Formula; Space group; Theory; Result
Ta₃NbC₂As₂; P3m1, no. 156; r2SCAN meta-GGA; "Ta 5d orbital occupancy per atom 3.9; E_F-referenced center of mass of the occupied Ta 5d partial DOS -4.17 eV; Nb 4d orbital occupancy per atom 4.2; E_F-referenced center of mass of the occupied Nb 4d partial DOS -3.87 eV; C 2p orbital occupancy per atom 3.3; E_F-referenced center of mass of the occupied C 2p partial DOS -5.21 eV"
tetragonal PdO; -; r2SCAN meta-GGA; "Pd 4d orbital occupancy per atom 8.6; E_F-referenced center of mass of the occupied Pd 4d partial DOS -2.90 eV; O 2p orbital occupancy per atom 4.9; E_F-referenced center of mass of the occupied O 2p partial DOS -5.60 eV"
C₁₃H₁₈N₂OS; Cc, no. 9; r²SCAN+rVV10; "N 2p orbital occupancy per atom 3.4; normalized first moment of the occupied N 2p projected density of states about the VBM -5.74 eV; S 3p orbital occupancy per atom 4.4; normalized first moment of the occupied S 3p projected density of states about the VBM -1.50 eV"
C₁₀H₁₃CuN₃O₇; P-1, no. 2; r²SCAN+rVV10; "N 2p orbital occupancy per atom 3.6; normalized first moment of the occupied N 2p projected density of states about the VBM -5.50 eV; H 1s orbital occupancy per atom 0.5; normalized first moment of the occupied H 1s projected density of states about the VBM -6.83 eV; Cu 3d orbital occupancy per atom 9.3; normalized first moment of the occupied Cu 3d projected density of states about the VBM -1.93 eV"